Task: estimate the hybrid DFT (HSE06) result for Co on the Al site (CoAl) in rhombohedral perovskite LaAlO3 (minimum-energy configuration at every charge state) (remark: not checked against measurements).
Answer: transition level above valence band (0/-1) 2.64 eV

Task: estimate the transition-state theory on r²SCAN+rVV10 result for the reaction P-O + HBr → P-Br + H-O of one molecule with one P-O bond in borophosphosilicate glass with three B and two P to 14 Si (modelled as Si28B6P4O75) (at one 1.58 Å bond picked for a low transition state and for a low product, with the attacked P bonded to 4 O, and the leaving O to 1 P and 1 Si at an angle of 137° to the bond) (remark: not checked against measurements; the glass is a bond-switching model; other bonds change too; the highest of 2 saddles; a higher saddle may lie on the way; no tunnelling or back reaction).
Answer: log10 of the prefactor in s⁻¹ (including the zero-point term, 25 °C) 11.3, log10 of the prefactor in s⁻¹ (including the zero-point term, 400 °C) 11.8 and log10 of the prefactor in s⁻¹ (including the zero-point term, 900 °C) 12.0

Task: estimate the ωB97M-V/SMD//B3LYP-D4 result for the aqueous cleavage of the Si-O bond of the silicon oxynitride cluster model Si(NH2)(OH)2-OSiH3 by two HF (3 extra explicit H2O, [preassociated etchant] = 1 M, associative mechanism) (remark: this method missed its lab check; the change with temperature is unreliable; probably overstates the barrier, as another protonated group would leave first).
Answer: Gibbs energy barrier at 80 °C (largest rise from the reactants or any minimum reached first) 40.9 kJ/mol and log10 of the Eyring rate per bond in s⁻¹ (80 °C, 1 mol/L of preassociated etchant) 6.8

Q: What does r²SCAN ΔSCF on r²SCAN+rVV10 geometries give for a surface Ta atom (bonded to H and 5 N; 0.6 Å below the adsorbate-free surface's top heavy atom; one of 3 alike) beside reacted SiH3Cl (split into SiH2 (on N and Ta), H (on Ta) and Cl (on Ta)) on bare cubic TaN(100), distorted (coverage 0.65 per nm²) (remark: its lab check passed, but had no case like this; the thin slab distorts; the surface is metastable, as it has a lower form; the slab is probably too thin, so it may be 0.4 eV off; its calibration, in a metal, may not carry over; other products may be lower)?
A: The core-level Ta 4f7/2 binding energy (from the Fermi level, calibrated to one measured line) is 23.76 eV.

Task: estimate the hybrid DFT (HSE06) result for a Si vacancy near the interface of Si4O5N2 on Si(001) (1.0 Å into the Si from interface 1, at a site bonded to 1 O + 3 Si) (remark: one site in one model; one charge is only metastable; a nearby site is lower; a lower state of another sort isn't counted; not converged with the cell's size; this method missed its lab check; includes rebonding).
Answer: vertical level above valence band of Si (charge -2 to -1) 0.94 eV, relaxation energy after the vertical transition (charge -2 to -1) 0.50 eV and mass-weighted displacement ΔQ between the charge states (-1/-2) 5.6 amu^½ Å

Task: estimate the hybrid DFT (HSE06) result for a Cd–Zn defect pair (CdGa–ZnGa) in α-GaN (charge 0, spin 1, about C1 symmetry, nucleus: Ga with 4 N at 1.94 to 1.95 Å, 4.77 Å from the atom with the most spin) (remark: the isotropic part lacks core polarization).
Answer: isotropic ⁶⁹Ga hyperfine coupling a -39.8 MHz and axial ⁶⁹Ga hyperfine coupling b (A∥ = a + 2b) 0.55 MHz

Q: What does harmonic transition-state theory on rev-vdW-DF2 give for the formation of 2 N* from surface-bound N2 on the (211) facet of Ir with NH already adsorbed at an areal density of 9.1 nm⁻² (surface cell area 1.09 nm²) (remark: this method missed its lab check on clean surfaces' barriers; the barrier may be too high, as the path starts above the reactants' lowest state)?
A: The log10 of the backward rate constant in s⁻¹ (300 °C, per site at unit coverages) is 4.9 and the log10 of the reaction probability per collision from the gas (300 °C, if the layer doesn't block it) is -22.9.

Q: What does r²SCAN+rVV10 give for a surface O atom (bonded to H and 2 Al, and to Si of the adsorbate; level with the adsorbate-free surface's top heavy atom) beside the adsorbed product of the step O-H* + O-SiCl3* → (O)2SiCl2* + HCl (earlier: SiCl4 binds at O-H and loses Cl as HCl) on α-Al2O3 (0001) (hydroxylated, bridging OH: 15.3 nm⁻²) (adsorbed at an areal density of 0.73/nm²) (remark: the product may have lower forms)?
A: The bond length O-H is 0.97 Å, the shortest bond length O-Al is 1.91 Å, the longest bond length O-Al is 2.05 Å and the bond length O-Si (to the adsorbate) is 2.02 Å.